{"formula": "Ni3Cu3Sn2", "sg": "Pm, no. 6", "xc": "MACE-MPA-0 (machine-learned potential)", "modulus of rigidity (Hill average) [GPa]": 48.22, "E_Hill [GPa]": 129.3}